Simulation summary

[OFR2] RuRhZnSn [F-43m]: formation energy = -0.28 eV/atom
[PET-OMAD-S (machine-learned potential)] NbAuAl [I4mm]: elastic constant C44 = 96.46 GPa, Poisson's ratio (Hill average) = 0.348, longitudinal speed of sound in a polycrystal = 4.593 km/s, transverse speed of sound in a polycrystal = 2.218 km/s, elastic Debye temperature = 292.8 K